At the r2SCAN+rVV10//rev-vdW-DF2 level, Mo(EtCp) adsorbed on Mo(110) (remark: the same calculation in rev-vdW-DF2 missed its lab check) shows a formation energy E_f with respect to solid molybdenum and gaseous CH4 and H2 of 6.36 eV.

At the RPBE//rev-vdW-DF2 level, Ti(cyclo[CCHCHCHCH]) adsorbed on Al-terminated Al3Ti(110) (remark: the same calculation in rev-vdW-DF2 missed its lab check) shows a formation energy E_f with respect to solid titanium and gaseous CH4 and H2 of 5.90 eV.

According to rev-vdW-DF2, atomic H adsorbed on Ru(0001) precovered with 9.8 CO per nm² (1.02 nm² cell) (remark: this method missed its lab check on clean surfaces) has a reaction energy of formation from gaseous H2 of -0.50 eV and a ΔE_ads relative to the clean surface (positive = weaker adsorption) of 0.11 eV.

According to r²SCAN, interstitial Cl in amorphous InGaZnO4 (at a site where it rests at charge -1 as a chloride ion, with Cl bonded to Ga at 2.50 Å, In at 2.66 Å, Zn at 2.77 Å, In at 2.96 Å, Fermi level at the conduction band minimum, against ½Cl2) (remark: a learned potential made the glass; not checked against measurements; one site in one model) has a formation energy at charge -1 of -0.85 eV.

At the rev-vdW-DF2 level, SiICH2CHCH2* on Si-terminated IrSi(011) (setting with b < a < c) (remark: this method missed its lab check) shows a ΔEf [CH4(g)/SiH4(g)/HI(g)/H2(g) reference] of -0.39 eV.

According to rev-vdW-DF2, SiCl3 adsorbed on Si-terminated tetragonal MoSi2(112) precovered with 16.9 F per nm² (1.24 nm² cell) (remark: this method missed its lab check on clean surfaces; the surface itself rearranges; the layer rearranges into a higher form than its reference, and a lower one may exist; may include a further rebuilding of the surface) has a formation energy E_f with respect to gaseous HCl, SiH4 and H2 of -1.60 eV.

According to r2SCAN+rVV10//rev-vdW-DF2, atomic P adsorbed on Al/Co-terminated CoAl(110) (remark: the same calculation in rev-vdW-DF2 missed its lab check; the slab's lower magnetic state isn't used) has a formation energy referenced to gas-phase PH3 and H2 of -1.69 eV.

At the RPBE//rev-vdW-DF2 level, CH3C(N)NC adsorbed on the Ir (111) facet (remark: the same calculation in rev-vdW-DF2 missed its lab check) shows a formation energy E_f with respect to gaseous CH4, NH3 and H2 of 5.54 eV.

At the optB88-vdW//rev-vdW-DF2 level, CHOH adsorbed on the Rh (111) facet (remark: the same calculation in rev-vdW-DF2 missed its lab check) shows a formation energy E_f with respect to gaseous CH4, H2O and H2 of 1.21 eV.

At the optB88-vdW//rev-vdW-DF2 level, SiH3(ads) on TiSi2(111) (C54 phase, Si-terminated, precovered with CH3CH(CH3)O at 4.4 × 10¹⁴ cm⁻²) (slab area 1.36 × 10⁻¹⁴ cm² per cell) (remark: the same calculation in rev-vdW-DF2 missed its lab check on clean surfaces; the surface itself rearranges; an adsorbed state may be short-lived; the layer has a lower arrangement that the search missed; the search may have missed a lower arrangement of the layer) shows a formation energy referenced to gas-phase SiH4 and H2 of 0.37 eV and a ΔE_ads relative to the clean surface (positive = weaker adsorption) of 0.71 eV.

According to rev-vdW-DF2, CH3NC on the mixed cobalt/silicon-terminated CoSi (100) surface (remark: this method missed its lab check) has a formation energy E_f with respect to gaseous CH4, NH3 and H2 of 2.31 eV.

According to DD-PBE0, F on O's site in amorphous In-Ga-Zn oxide (In:Ga:Zn = 1:1:4) (at an O site originally bonded to Ga at 1.84 Å, Ga at 1.88 Å, Zn at 2.02 Å, Zn at 2.25 Å, Fermi level at the conduction band minimum, against ½F2 and ½O2) (remark: a learned potential made the glass; not checked against measurements; one site in one model; includes a lasting rearrangement of the glass) has a formation energy at charge +1 of -0.52 eV and a formation energy at charge -1 of 0.50 eV.

At the HSE06 level, the nitrogen-on-oxygen substitutional defect in amorphous indium-gallium-zinc oxide (In:Ga:Zn molar ratio of 4:2:3) (Fermi level at the conduction band edge, reference states ½N2 and ½O2, oxygen site with original nearest neighbors Ga (1.85 Å) and In (2.09, 2.14 Å)) (remark: a learned potential made the glass; not checked against measurements, and a related check on crystals missed; a single hole may be bound too weakly; one site in one model) shows a formation energy at charge 0 of 4.62 eV.

At the RPBE//rev-vdW-DF2 level, CCC adsorbed on Ni/Si-terminated NiSi(111) (remark: the same calculation in rev-vdW-DF2 missed its lab check) shows a formation energy referenced to gas-phase CH4 and H2 of 6.34 eV.

At the DD-PBE0 level, one added water molecule (whole or as two hydroxyls) in amorphous In-Zn oxide (In:Zn = 1:1) (at a site beside a void where it rests at charge 0 as two hydroxyls, with O bonded to Zn at 1.91 Å, Zn at 2.03 Å, In at 2.34 Å, and O bonded to Zn at 1.97 Å, In at 2.23 Å, Zn at 2.29 Å, Fermi level at the conduction band minimum, against water vapour) (remark: a learned potential made the glass; not checked against measurements, and a related check on crystals missed; without dispersion; one site in one model) shows a formation energy at charge 0 of -0.97 eV.

According to optB88-vdW//rev-vdW-DF2, adsorbed CH3CH2CH on Si-terminated Mo3Si(110) (remark: the same calculation in rev-vdW-DF2 missed its lab check) has a formation energy referenced to gas-phase CH4 and H2 of 1.98 eV.